Calculated properties

rhombohedral Al4Ac3LaO12 (space group R-3m, rhombohedral) | r2SCAN | 5d-projected electron count per La site in the occupied bands 1.1 | mean energy of the filled lanthanum 5d states measured from the valence band edge -2.47 eV | 4f-projected electron count per La site in the occupied bands 0.2 | mean energy of the filled lanthanum 4f states measured from the valence band edge -1.52 eV | 3p-projected electron count per Al site in the occupied bands 0.6 | mean energy of the filled aluminum 3p states measured from the valence band edge -3.82 eV
rhombohedral VMgI6 (space group R-3m, rhombohedral) | r²SCAN+U+rVV10 | magnitude of the V quadrupole coupling constant 9.52 MHz | highest-frequency V NQR line 2.04 MHz | zz component of the I electric-field-gradient tensor in its principal axis system 36.0 ×10²¹ V/m² | asymmetry parameter of the electric field gradient at I 0.50 | magnitude of the I quadrupole coupling constant 599 MHz | highest-frequency I NQR line 172 MHz
Ca3IrO6 (space group R-3) | r2SCAN | electron effective mass 5.80 m0
tetragonal RuCoLaB2 (space group I-4m2, tetragonal) | r2SCAN | ratio of absorption cross-section to particle volume for a small sphere suspended in water at wavelengths of 400 to 700 nm 15 μm²/μm³ | ratio of absorption cross-section to particle volume for a small sphere suspended in water at wavelengths of 700 to 1350 nm 6.2 μm²/μm³
cubic Co4CrHf (space group F-43m, cubic) | r²SCAN + spin-orbit coupling | hafnium orbital moment m_orb for S ∥ a -0.015 Bohr magnetons | chromium orbital moment m_orb for S ∥ a -0.037 Bohr magnetons | cobalt orbital moment m_orb for S ∥ a 0.091 Bohr magnetons
Sr2Ni4AlGe3 (space group P-4m2) | r2SCAN | 3d-projected electron count per Ni site in the occupied bands 8.9 | normalized first moment of the occupied Ni 3d projected density of states about EF -1.88 eV | 3p-projected electron count per Al site in the occupied bands 2.3 | normalized first moment of the occupied Al 3p projected density of states about EF -3.05 eV | 4s-projected electron count per Ge site in the occupied bands 1.5 | normalized first moment of the occupied Ge 4s projected density of states about EF -8.83 eV
Ca2CoTiO6 (space group P21/c) | r²SCAN+U | calculated smallest direct gap 1.47 eV
tetragonal GaSr4Sb4 (space group P42/nmc, tetragonal) | r²SCAN+rVV10 | ε1 at 633 nm 9.2 | imaginary part of the dielectric function at 633 nm 4.1